Computed values

formula & symmetry & system & method & remark & ΔEf [eV] \\
\hline
zinc tin phosphide (ZnSnP2) & P-4m2, no. 115 & neutral tin vacancy, 32-atom cell, from the pure elements & SevenNet-l3i5 (machine-learned potential) & - & 3.34 \\
Sc3InN4 & Pmmm & neutral Li interstitial, 32-atom cell, from the pure elements & DFT-PBE & - & 2.47 \\
molybdenum ditelluride (MoTe2) & - & neutral molybdenum on the tellurium site (site 1 of 2) in a sheet, 36-atom cell, Te-rich & DFT-PBE & - & 4.33 \\
Mg2TiGeO6 & R3, no. 146 & neutral titanium on the magnesium site (site 2 of 2), 40-atom cell, from the pure elements & BLYP & doubtful: it includes the strain energy of another functional's geometry & 1.15 \\
Na2ClBr & R-3m, no. 166 & neutral sodium self-interstitial, 28-atom cell, from the pure elements & PET-OMat-S (machine-learned potential) & - & 1.60 \\
Sn2GeSi5 & Cm, no. 8 & neutral tin vacancy (next to 1 Ge, 2 Si and 1 Sn), 32-atom cell, from the pure elements & AM05 & doubtful: it includes the strain energy of another functional's geometry & 2.28 \\
LaCoSi & P4/nmm, no. 129 & neutral cobalt on the silicon site, 24-atom cell, from the pure elements & DFT (r2SCAN) & doubtful: it includes the strain energy of another functional's geometry & 3.28 \\
rutile titania & - & neutral oxygen self-interstitial, 24-atom cell, O-rich & DFT-PBEsol & - & 1.78 \\